Computed values

Task: estimate the DFT-r2SCAN result for Sc3PdCu (space group P4/nmm).
Answer: largest atomic moment 0.35 μB, magnetisation 0.03 T and size of the spin polarisation at Fermi level 1 %

Task: estimate the DFT-r2SCAN result for FeNi3 (space group P6_3/mmc, No. 194).
Answer: largest atomic moment 3.17 μB, magnetisation 1.41 T, size of the spin polarisation at Fermi level 60 % and lead of parallel spins over the best other order 87 meV per magnetic atom
Measurements on FeNi3 (Cu3Au (L1_2) type, ordered, Pm-3m) find a saturation magnetisation of 1.265 T (298 K). Measurements on FeNi3 (Cu3Au type (L1_2), Pm-3m) find an ordered moment of 2.97 μB (for Fe, 298 K, neutron diffraction and magnetization).

Q: What does DFT-r2SCAN give for Zn16S15 (space group I-43m)?
A: The magnetic moment is 0.00 μB/atom.

Task: estimate the DFT-r2SCAN result for Na3Ga3W2O12 (space group Ia-3d, No. 230).
Answer: volume 11.9 Å³/atom

Q: What does DFT-r2SCAN give for kesterite Cu2ZnSiTe4?
A: The volume is 26.6 Å³/atom.

Task: estimate the the study of adsorption in the RPA (on RPBE's orbitals and structures) result for the (001) surface of TiRh3Al2 (space group Cmme) (sites: 2).
Answer: energy of CO on one atom less that at its best other site, in the RPA -0.21 eV

Q: What does DFT-r2SCAN give for HfAs2 (hafnium diarsenide) (space group P4/nmm, No. 129)?
A: The formation energy is -0.83 eV/atom.

Task: estimate the r2SCAN+U result for Li2Mg9HfW4O24 (space group R3, No. 146).
Answer: volume 10.6 Å³/atom

Q: What does DFT-HSE06 give for ordered Mg0.5Hg0.5Te (space group P3m1, No. 156)?
A: The theoretical least direct gap is 1.03 eV and the theoretical band gap with spin-orbit coupling is 0.74 eV.

Q: What does r2SCAN+rVV10 give for α-calcium metal?
A: The formation energy is 0.00 eV/atom.

Task: estimate the DFT-r2SCAN result for TlGdW2O8 (space group I-4, No. 82) (remark: the magnetic order is undecided).
Answer: largest atomic moment 6.92 μB, magnetisation 0.47 T and lead of parallel spins over the best other order -1 meV per magnetic atom

Task: estimate the DFT-HSE06 result for Cs2AuSi (space group I-42m, No. 121).
Answer: theoretical least direct gap 1.25 eV and theoretical band gap with spin-orbit coupling 1.21 eV

Q: What does DFT-r2SCAN give for MgNi10Pt17Ag8 (space group P-3m1) (remark: the magnetic order is undecided)?
A: The magnetic moment is 0.00 μB/atom.

Q: What does DFT-r2SCAN give for Na3Al2V3O12 (space group Ia-3d, No. 230)?
A: The magnetic moment is 0.00 μB/atom.

Q: What does DFT-HSE06 give for Be4PoTe3 (space group P-43m)?
A: The theoretical least direct gap is 2.20 eV and the theoretical band gap with spin-orbit coupling is 1.71 eV.

Q: What does DFT-r2SCAN give for K3Pd8Hg (space group Cm)?
A: The shear modulus is 32 GPa and the Young's modulus is 85 GPa.